TiCo6Ge6 in P6/mmm was studied in LDA (VWN), where its electronic density of states near the Fermi level (within about 0.4 eV) equals 0.778 states/eV per atom. A neutral Ni-on-Si antisite in Ni2Si in Pnma (24-atom cell) was studied in vdW-DF-cx, where its electronic density of states near the Fermi level (within about 0.4 eV) equals 0.568 states/eV per atom. TiNb2MoN4 in P2/m was studied in PBEsol, where its electronic density of states near the Fermi level (within about 0.4 eV) equals 0.332 states/eV per atom. Zr2TiN3 in P-3m1 was studied in r²SCAN, where its electronic density of states near the Fermi level (within about 0.4 eV) equals 0.336 states/eV per atom. Ga_Ge (3-fold site) in Pd6Ge2Si in P-6 (doped with 16.7% gallium) was studied in PBE+rVV10L, where its electronic density of states near the Fermi level (within about 0.4 eV) equals 0.261 states/eV per atom. O_N (site 4 of 4) in ordered W0.5Mo0.5N in P3m1 (1 out of 16) was studied in PBE+U, where its electronic density of states near the Fermi level (within about 0.4 eV) equals 0.380 states/eV per atom. Zr2SSe2Te in P3m1 was studied in r2SCAN+D3(BJ), where its electronic density of states near the Fermi level (within about 0.4 eV) equals 0.330 states/eV per atom. S_Se (site 2 of 3) in PtSeTe in Cm (1 out of 9) was studied in rev-vdW-DF2, where its electronic density of states near the Fermi level (within about 0.4 eV) equals 0.350 states/eV per atom.